Simulation summary

At the r²SCAN+rVV10 level, Nb2Ag2S5 in P-3m1, trigonal shows a crystallographic density D_x of 5.45 g cm⁻³, an energy above the convex hull of competing phases of 105 meV atom⁻¹, a cohesion energy of 4.69 eV per atom and a density of states at the Fermi level of 0.59 per eV per atom.

According to DFT (r2SCAN), Cr5B3 in I4/mcm has a net magnetization of 0.00 μ_B/atom.

At the PBEsol+DMFT at 600 K with a fixed double counting level, Ni5Pd10B2 in I4/m (double counting: fixed, bands: pbesol, kelvin: 600) shows a proportion of states on the magnetic ions at the poorer edge of the DMFT band gap, defined as 0 if the gap is absent or set by a broad band of 0.00 %.

According to DFT (r2SCAN), MnOs2B2 in P-3m1 has a maximum local magnetic moment of 3.74 μ_B, a spontaneous magnetization of 0.00 T, a magnitude of the spin polarization at the Fermi level of 0.00 % and a lowest energy among non-FM spin configurations, referenced to FM of -22 meV per magnetic atom.

At the DFT (r2SCAN) level, Co2GaAl in P-6m2 shows a net magnetization of 0.00 μ_B/atom.

According to r²SCAN+rVV10, Ga2LaP3 in Amm2, orthorhombic has an E_f of -0.78 eV per atom.

According to r²SCAN with spin-orbit coupling in second variation, Co2Fe3Y in P6/mmm, hexagonal has a r2SCAN orbital moment on the atom with the largest magnetic moment of 0.046 μ_B.

At the DFT (r2SCAN) level, BiY2Cl in P6_3/mmc, hexagonal shows an E_f of -1.20 eV per atom.

According to r²SCAN+rVV10, Bi2Mg10Te7 in Imm2 has a compression modulus of 37 GPa.

At the DFT (r2SCAN) level, Pb2Os5Na3 in P-3m1, trigonal shows an average volume per atom of 21.8 A^3/atom.

According to DFT (r2SCAN), a (100) slab of Ni2LiO4 in Fd-3m, cubic (remark: perhaps lowered by a distortion) has a surface energy per unit area of 0.95 J/m^2.

According to r²SCAN+rVV10, SnGe2Sb in C2/m, monoclinic has an E_f of 0.04 eV per atom.

At the r²SCAN+U level, Ti4Mg3O8 in Immm, orthorhombic shows a maximum local magnetic moment of 0.94 μ_B, a spontaneous magnetization of 0.00 T, a magnitude of the spin polarization at the Fermi level of 0.00 % and a lowest energy among non-FM spin configurations, referenced to FM of -116 meV per magnetic atom.

At the DFT (r2SCAN) level, YMgGaO4 in Pnma shows an average volume per atom of 12.5 A^3/atom.

According to r²SCAN+rVV10, In2Ge2S3 in I2_13, cubic has an E_f of -0.11 eV per atom.

According to DFT (r2SCAN), Al5Be20Ni2Mn3 in Imm2, orthorhombic has a net magnetization of 0.00 μ_B/atom.

According to r²SCAN+U, NiAl3O4(OH)4 in Pmn21 has a crystallographic density D_x of 3.79 g cm⁻³ and an energy above the convex hull of competing phases of 22 meV atom⁻¹.

According to hybrid DFT (HSE06), Fe2CdS4 in I-42m, tetragonal has a computed E_g (direct) of 1.83 eV.

According to r²SCAN+rVV10, RuAu2Se3 in P1, triclinic has an average volume per atom of 20.6 A^3/atom.

At the r²SCAN+U level, BaVF4 in Cmc21 shows an average volume per atom of 15.5 A^3/atom.

According to DFT (r2SCAN), V6LiO15 in Cm, monoclinic (remark: the magnetic order is undecided) has a maximum local magnetic moment of 0.24 μ_B, a spontaneous magnetization of 0.05 T, a magnitude of the spin polarization at the Fermi level of 100 % and a lowest energy among non-FM spin configurations, referenced to FM of -0.5 meV per magnetic atom.

According to r²SCAN+U, ZrFeO4 in P2_1/c, monoclinic has a maximum local magnetic moment of 3.25 μ_B, a spontaneous magnetization of 0.00 T and a lowest energy among non-FM spin configurations, referenced to FM of -49 meV per magnetic atom.

According to r²SCAN+rVV10, the (100) surface of MgGeBi2 in I-42d has a surface energy per unit area of 0.54 J/m^2.

According to DFT (r2SCAN), In2YN3 in R3m, rhombohedral has a computed E_g (direct) of 0.30 eV.